Calculated properties

Formula & Symmetry & Case & Theory & Remark & Average transverse strain [%] \\
\hline
Sr2ZrSnO6 & I4/m & -0.8% uniaxial strain along [001] & PBEsol & - & 0.233 \\
rhombohedral ordered In$_{0.4}$Ga$_{0.4}$Al$_{0.2}$N & R3m & +3% strain applied along the [11$\bar{2}$0] axis & LDA & - & -0.689 \\
trigonal FeCoO$_{2}$ & P3m1 & -0.75% strain applied along the [0001] axis & PBEsol & doubtful & 0.254 \\
ilmenite-type NaNbO3 & R-3 & +1% uniaxial strain along [11-20] & PBE & - & -0.309 \\
LiTaO3 & R-3c & -2% uniaxial strain along [0001] & PBEsol & - & 0.587 \\
rhombohedral ordered PbHf$_{0.5}$Zr$_{0.5}$O$_{3}$ & R3m & +0.5% strain applied along the [11$\bar{2}$0] axis & PBEsol & - & -0.158 \\
n = 2 Ruddlesden–Popper Sr$_{3}$Ti$_{2}$O$_{7}$ & - & -2.4% strain applied along the [110] axis & PBE & - & 0.608 \\
trigonal ordered InTe$_{0.25}$Se$_{0.375}$S$_{0.375}$ & P3m1 & +1.6% strain applied along the [1$\bar{1}$00] axis & PBE+D3(BJ) & - & -0.428 \\
rhombohedral ZrSn$_{3}$S$_{8}$ & R$\bar{3}$m & -2% strain applied along the [0001] axis & PBE & - & 0.396 \\
NiAs-type molybdenum mononitride & P6$_{3}$/mmc & -1.5% strain applied along the [1$\bar{1}$00] axis & PBE & - & 0.364 \\
tetragonal ordered Hf$_{0.25}$Zr$_{0.75}$O$_{2}$ & I$\bar{4}$2m & +0.5% strain applied along the [110] axis & PBEsol & - & -0.171 \\
rhombohedral ordered In$_{0.2}$Al$_{0.8}$P & R3m & -0.5% strain applied along the [0001] axis & PBEsol & - & 0.113 \\
rhombohedral ordered ZnS$_{0.5}$Se$_{0.5}$ & R3m & -1.2% strain applied along the [0001] axis & PBEsol & - & 0.302 \\
InGa3Se2S2 & P3m1 & -1.5% uniaxial strain along [1-100] & PBE+D3(BJ) & - & 0.346 \\
trigonal ordered MoSe$_{1.5}$Te$_{0.5}$ & P3m1 & -0.5% strain applied along the [11$\bar{2}$0] axis & PBE+D3(BJ) & - & 0.095 \\
tetragonal SrZrO3 & I4/mcm & +1.6% uniaxial strain along [001] & PBE & - & -0.434 \\
tetragonal Cu$_{3}$Au$_{5}$ & I4/mmm & -0.8% strain applied along the [110] axis & PBEsol & - & 0.349 \\
trigonal PbSi$_{5}$ & P3m1 & -1.2% strain applied along the [0001] axis & PBEsol & - & 0.271 \\
rhombohedral BiRuO$_{3}$ & R3c & -3% strain applied along the [0001] axis & PBEsol & - & 0.751 \\
wurtzite GaP & P63mc & +1.6% uniaxial strain along [11-20] & PBEsol & - & -0.349 \\
NbHfPb2O6 & P4/mmm & under uniaxial strain of +0.5% in the [001] direction & PBEsol & - & -0.120 \\
Cu2InGaO4 & P-6m2 & -0.75% uniaxial strain along [0001] & PBE & - & 0.294 \\
2H-SnS2 & P-3m1 & +0.5% uniaxial strain along [1-100] & PBE+D3(BJ) & - & -0.134 \\
trigonal TiTa$_{5}$Al$_{2}$C$_{4}$ & P3m1 & -0.8% strain applied along the [11$\bar{2}$0] axis & LDA & - & 0.188 \\